Computed values

Q: What does GGA-PBEsol give for BPO<sub>4</sub> (boron phosphate) (P3<sub>2</sub>21, No. 154) (P = 15 GPa)?
A: The enthalpy relative to the P3121 structure is 0.000 meV/atom.

Q: What does GGA-PBE give for AlSbO<sub>4</sub> (aluminum antimonate) (I-4, No. 82) (P = 1.5 GPa)?
A: The enthalpy relative to the P3121 structure is 32.55 meV/atom.